Task: estimate the r2SCAN result for La2RhCu4Ga3 (space group P-4m2).
Answer: electrons per atom (filled shells, Cu 3d) 9.7, band centre from the Fermi level (filled shells, Cu 3d) -3.25 eV, electrons per atom (filled shells, Ga 4s) 1.3, band centre from the Fermi level (filled shells, Ga 4s) -6.52 eV, electrons per atom (filled shells, Ga 4p) 2.5 and band centre from the Fermi level (filled shells, Ga 4p) -2.53 eV

Task: estimate the r2SCAN result for Sc2Mn4Co3C3 (space group C2/c).
Answer: electrons per atom (filled shells, Sc 3d) 1.9, band centre from the Fermi level (filled shells, Sc 3d) -2.77 eV, electrons per atom (filled shells, Mn 3d) 5.7, band centre from the Fermi level (filled shells, Mn 3d) -2.83 eV, electrons per atom (filled shells, Co 3d) 7.7 and band centre from the Fermi level (filled shells, Co 3d) -2.69 eV

Q: What does r2SCAN give for B2 ZnPr?
A: The electrons per atom (filled shells, Pr 5d) is 2.7, the band centre from the Fermi level (filled shells, Pr 5d) is -1.55 eV, the electrons per atom (filled shells, Zn 3d) is 9.9 and the band centre from the Fermi level (filled shells, Zn 3d) is -7.23 eV.

Q: What does r2SCAN+rVV10 give for PtBa4N (space group C2/m)?
A: The electrons per atom (filled shells, Ba 5p) is 6.0, the band centre from the Fermi level (filled shells, Ba 5p) is -14.03 eV, the electrons per atom (filled shells, Pt 5d) is 9.5, the band centre from the Fermi level (filled shells, Pt 5d) is -3.26 eV, the electrons per atom (filled shells, N 2p) is 4.7 and the band centre from the Fermi level (filled shells, N 2p) is -1.90 eV.

Task: estimate the r2SCAN result for BiPdBa4 (space group C2/c).
Answer: electrons per atom (filled shells, Bi 6p) 4.9 and band centre from the Fermi level (filled shells, Bi 6p) -2.01 eV

Task: estimate the r2SCAN result for LaAu2Zn (space group Pnma).
Answer: electrons per atom (filled shells, Zn 3d) 10 and band centre from the Fermi level (filled shells, Zn 3d) -7.62 eV

Task: estimate the r2SCAN result for Y4Au5In (space group P4/mmm).
Answer: electrons per atom (filled shells, Y 4d) 2.1, band centre from the Fermi level (filled shells, Y 4d) -2.75 eV, electrons per atom (filled shells, Au 5d) 9.6, band centre from the Fermi level (filled shells, Au 5d) -4.99 eV, electrons per atom (filled shells, In 5s) 1.4 and band centre from the Fermi level (filled shells, In 5s) -5.14 eV

Task: estimate the r2SCAN+rVV10 result for CsRb2SbI6 (space group R3).
Answer: electrons per atom (filled shells, Cs 5p) 6.0, band centre from the valence band top (filled shells, Cs 5p) -7.50 eV, electrons per atom (filled shells, Rb 4p) 6.0, band centre from the valence band top (filled shells, Rb 4p) -10.06 eV, electrons per atom (filled shells, Sb 5s) 2.0 and band centre from the valence band top (filled shells, Sb 5s) -7.81 eV

Task: estimate the r2SCAN result for MgBa (space group Imma).
Answer: electrons per atom (filled shells, Ba 5p) 6.0 and band centre from the Fermi level (filled shells, Ba 5p) -14.40 eV

Task: estimate the r2SCAN result for Pt10LaCaSb2 (space group R-3).
Answer: electrons per atom (filled shells, Sb 5s) 1.6, band centre from the Fermi level (filled shells, Sb 5s) -10.14 eV, electrons per atom (filled shells, Sb 5p) 3.2 and band centre from the Fermi level (filled shells, Sb 5p) -4.66 eV

Q: What does r2SCAN give for Pt3FePa2Si4 (space group P-4m2)?
A: The electrons per atom (filled shells, Pt 5d) is 8.8, the band centre from the Fermi level (filled shells, Pt 5d) is -5.03 eV, the electrons per atom (filled shells, Si 3p) is 2.8 and the band centre from the Fermi level (filled shells, Si 3p) is -4.22 eV.

Q: What does r2SCAN give for In3PtBa (space group P4/nmm)?
A: The electrons per atom (filled shells, Ba 5p) is 5.9, the band centre from the Fermi level (filled shells, Ba 5p) is -13.76 eV, the electrons per atom (filled shells, Pt 5d) is 9.2, the band centre from the Fermi level (filled shells, Pt 5d) is -2.99 eV, the electrons per atom (filled shells, In 5s) is 1.2 and the band centre from the Fermi level (filled shells, In 5s) is -5.46 eV.

Task: estimate the r2SCAN result for AgPdBa5 (space group P2_1/m).
Answer: electrons per atom (filled shells, Ba 5p) 6.0, band centre from the Fermi level (filled shells, Ba 5p) -14.57 eV, electrons per atom (filled shells, Pd 4d) 9.7, band centre from the Fermi level (filled shells, Pd 4d) -2.99 eV, electrons per atom (filled shells, Ag 4d) 9.9 and band centre from the Fermi level (filled shells, Ag 4d) -4.79 eV

Q: What does r2SCAN give for In7Cu2La3 (space group Cmmm)?
A: The electrons per atom (filled shells, La 5d) is 2.2, the band centre from the Fermi level (filled shells, La 5d) is -1.84 eV, the electrons per atom (filled shells, La 4f) is 0.1, the band centre from the Fermi level (filled shells, La 4f) is -1.29 eV, the electrons per atom (filled shells, Cu 3d) is 9.7 and the band centre from the Fermi level (filled shells, Cu 3d) is -3.19 eV.

Q: What does r2SCAN give for AlCo2Y2 (space group Cmmm)?
A: The electrons per atom (filled shells, Y 4d) is 2.2, the band centre from the Fermi level (filled shells, Y 4d) is -2.01 eV, the electrons per atom (filled shells, Co 3d) is 7.8, the band centre from the Fermi level (filled shells, Co 3d) is -2.18 eV, the electrons per atom (filled shells, Al 3p) is 2.4 and the band centre from the Fermi level (filled shells, Al 3p) is -1.84 eV.

Task: estimate the r2SCAN result for Zn2NiSc (space group Cmcm).
Answer: electrons per atom (filled shells, Sc 3d) 2.1, band centre from the Fermi level (filled shells, Sc 3d) -2.07 eV, electrons per atom (filled shells, Ni 3d) 9.0, band centre from the Fermi level (filled shells, Ni 3d) -1.95 eV, electrons per atom (filled shells, Zn 3d) 10 and band centre from the Fermi level (filled shells, Zn 3d) -7.36 eV

Q: What does r2SCAN give for RhLuPo (space group F-43m)?
A: The electrons per atom (filled shells, Lu 5d) is 2.1, the band centre from the Fermi level (filled shells, Lu 5d) is -2.96 eV, the electrons per atom (filled shells, Lu 4f) is 14, the band centre from the Fermi level (filled shells, Lu 4f) is -5.26 eV, the electrons per atom (filled shells, Rh 4d) is 8.6 and the band centre from the Fermi level (filled shells, Rh 4d) is -2.49 eV.

Q: What does r2SCAN give for Zr3N (space group Cmme)?
A: The electrons per atom (filled shells, Zr 4d) is 2.9, the band centre from the Fermi level (filled shells, Zr 4d) is -1.80 eV, the electrons per atom (filled shells, N 2p) is 4.1 and the band centre from the Fermi level (filled shells, N 2p) is -4.98 eV.

Q: What does r2SCAN give for Zr3Sc5 (space group Pmm2)?
A: The electrons per atom (filled shells, Sc 3d) is 1.8, the band centre from the Fermi level (filled shells, Sc 3d) is -0.91 eV, the electrons per atom (filled shells, Zr 4d) is 3.2 and the band centre from the Fermi level (filled shells, Zr 4d) is -1.22 eV.

Q: What does r2SCAN give for IrMn2Ge (space group P4/mmm)?
A: The electrons per atom (filled shells, Ge 4p) is 3.2 and the band centre from the Fermi level (filled shells, Ge 4p) is -4.47 eV.

Q: What does r2SCAN+rVV10 give for Ba3Ag2Zn2P4 (space group P-3m1)?
A: The electrons per atom (filled shells, P 3p) is 4.7 and the band centre from the Fermi level (filled shells, P 3p) is -2.81 eV.

Q: What does r2SCAN give for CaNiGeN (space group P4/nmm)?
A: The electrons per atom (filled shells, N 2p) is 4.5 and the band centre from the Fermi level (filled shells, N 2p) is -2.90 eV.

Task: estimate the r2SCAN result for Au2BaAs2 (space group P2_1/m).
Answer: electrons per atom (filled shells, Ba 5p) 6.0, band centre from the Fermi level (filled shells, Ba 5p) -13.63 eV, electrons per atom (filled shells, Au 5d) 9.6, band centre from the Fermi level (filled shells, Au 5d) -4.77 eV, electrons per atom (filled shells, As 4s) 1.8 and band centre from the Fermi level (filled shells, As 4s) -10.97 eV

Task: estimate the r2SCAN result for VBa3O6 (space group Cmc2_1).
Answer: electrons per atom (filled shells, Ba 5p) 5.9, band centre from the valence band top (filled shells, Ba 5p) -10.55 eV, electrons per atom (filled shells, V 3d) 3.0, band centre from the valence band top (filled shells, V 3d) -3.55 eV, electrons per atom (filled shells, O 2p) 5.1 and band centre from the valence band top (filled shells, O 2p) -2.01 eV

Q: What does r2SCAN give for Cu4BaAs2 (space group Cmmm)?
A: The electrons per atom (filled shells, As 4p) is 4.4 and the band centre from the Fermi level (filled shells, As 4p) is -3.29 eV.

Task: estimate the r2SCAN result for lithium titanyl phosphate (LiTiO(PO4)) (space group P-1).
Answer: electrons per atom (filled shells, Ti 3d) 1.9, band centre from the valence band top (filled shells, Ti 3d) -2.94 eV, electrons per atom (filled shells, P 3p) 1.0, band centre from the valence band top (filled shells, P 3p) -5.21 eV, electrons per atom (filled shells, O 2p) 5.0 and band centre from the valence band top (filled shells, O 2p) -2.55 eV

Task: estimate the r2SCAN+U result for FeP2O7 (space group P21/m).
Answer: electrons per atom (filled shells, Fe 3d) 5.6, band centre from the Fermi level (filled shells, Fe 3d) -5.63 eV, electrons per atom (filled shells, P 3p) 1.0, band centre from the Fermi level (filled shells, P 3p) -5.23 eV, electrons per atom (filled shells, O 2p) 5.0 and band centre from the Fermi level (filled shells, O 2p) -2.94 eV

Q: What does r2SCAN+U give for NiGa(BO3)2 (space group P-1)?
A: The electrons per atom (filled shells, B 2p) is 1.0, the band centre from the valence band top (filled shells, B 2p) is -4.94 eV, the electrons per atom (filled shells, O 2p) is 4.9 and the band centre from the valence band top (filled shells, O 2p) is -3.38 eV.

Q: What does r2SCAN+rVV10 give for CdHg2Rb2Se4 (space group C2/m)?
A: The electrons per atom (filled shells, Se 4p) is 5.1 and the band centre from the valence band top (filled shells, Se 4p) is -1.90 eV.

Q: What does r2SCAN give for Al2Ag5Ba (space group Immm)?
A: The electrons per atom (filled shells, Ba 5p) is 6.0, the band centre from the Fermi level (filled shells, Ba 5p) is -13.60 eV, the electrons per atom (filled shells, Ag 4d) is 9.8, the band centre from the Fermi level (filled shells, Ag 4d) is -5.01 eV, the electrons per atom (filled shells, Al 3p) is 2.7 and the band centre from the Fermi level (filled shells, Al 3p) is -2.46 eV.

Q: What does r2SCAN give for MnPd8Zn2 (space group Immm)?
A: The electrons per atom (filled shells, Mn 3d) is 5.4, the band centre from the Fermi level (filled shells, Mn 3d) is -2.92 eV, the electrons per atom (filled shells, Pd 4d) is 9.5, the band centre from the Fermi level (filled shells, Pd 4d) is -2.45 eV, the electrons per atom (filled shells, Zn 3d) is 10 and the band centre from the Fermi level (filled shells, Zn 3d) is -6.90 eV.

Task: estimate the r2SCAN+U+rVV10 result for Sn2MnO2Br2 (space group C2/m).
Answer: electrons per atom (filled shells, Mn 3d) 5.2, band centre from the valence band top (filled shells, Mn 3d) -3.23 eV, electrons per atom (filled shells, Sn 5s) 1.7, band centre from the valence band top (filled shells, Sn 5s) -4.44 eV, electrons per atom (filled shells, Sn 5p) 1.2 and band centre from the valence band top (filled shells, Sn 5p) -3.15 eV